Calculated properties

Compound; Symmetry; System; Method; Remark; Solute–vacancy binding energy (positive = attractive) [eV]
RuSi; Pm-3m; Nb migration by the vacancy mechanism, on Ru's site, paired with a vacancy of Ru; optB86b-vdW on r2SCAN geometries; "not checked against measurements; may not be converged with the cell's size"; -0.06